crystal  symmetry  system  method  remark  result
KTaB₂O₆  Pmn2₁  n-type carriers  r2SCAN with spin–orbit coupling  -  peak thermoelectric power factor per relaxation time at 300 K for a thermopower magnitude of 100 μV/K or more 7.5 ×10¹⁰ W/(m K² s)
Tl₂MnSiS₄  P1̄  -  HSE06  -  computed Eg 2.88 eV
amorphous In₁₇Sb₃₅Se₄₈  -  -  r2SCAN  a learned potential made the glass  ε(0) 28.386
P42/mnm SnO2(101) on P21/c Bi2O3(010)  -  -  r2SCAN+rVV10 with HSE06 band edges  this method missed its lab check  CBO (film − the substrate) -1.72 eV
ErPt₃ deposited on ZnO(0001̄)  -  -  r2SCAN with HSE06 band edges  this method failed its lab check; 4f levels left out  n-type SBH -0.11 eV
AgTcO₄F  P1̄  -  r2SCAN+rVV10 shifted to the HSE06 gap  -  computed excess of the optical onset over the energy gap 0.01 eV; absorption threshold for vertical transitions at α = 10 μm⁻¹ 2.06 eV; absorption coefficient at 589 nm from direct transitions 19 per μm; maximum theoretical PV efficiency for a 0.5-micrometer-thick absorber (direct absorption only) 24.5 %
Mg₂MoO₄(SeO₃)  P2₁  -  r2SCAN  -  one-dimensional rms displacement of Mg atoms at 0 K 0.053 angstrom; one-dimensional rms displacement of Mo atoms at 0 K 0.037 angstrom; one-dimensional rms displacement of Se atoms at 0 K 0.039 angstrom; one-dimensional rms displacement of O atoms at 0 K 0.064 angstrom
amorphous Ge49Te28Se23  -  -  r2SCAN with HSE06's shift  a learned potential made the glass; this method failed a lab check: Tauc gap, between like materials  computed Tauc gap 0.542 eV
CuBSe2  C2/m  at 300 K  r2SCAN  -  4ph percentage of the scattering rate of heat-carrying modes 27
BaCl2·H2O  Pnma  interstitial O  r2SCAN with HSE06 band edges  -  E(2+/1+) - E_VBM 0.11 eV
TeO3  C2/m  -  r2SCAN+rVV10 and r2SCAN  -  polaron-renormalized hole effective mass 10 m₀
alpha-germanium nitride  -  Ge vacancy, direct coordinates 0.09 0.83 0.3, Wyckoff symbol 6c  HSE06  -  E(2+/0) - E_VBM 0.91 eV; E_CBM - E(2+/0) 2.89 eV; E(0/2-) - E_VBM 2.85 eV; E_CBM - E(0/2-) 0.94 eV